First-principles data

At the r²SCAN level, the (001) surface of HfZr15O32 (I-42m) shows a surface energy σ of 1.41 J m⁻².
According to r²SCAN, the (01-12) surface of Nb3N2 (R-3c) has a work function Φ of 3.29 eV.
According to r2SCAN+U+rVV10, MnV2O5 (Cmcm) has a shear modulus of elasticity of 27 GPa and an E of 75 GPa.
At the r²SCAN level, SrSnS3 (Pnma) shows a calculated density of 4.37 g/cc, a decomposition energy ΔEd (compound minus competing phases) of 4 meV/atom and a cohesive energy of 4.06 eV atom⁻¹.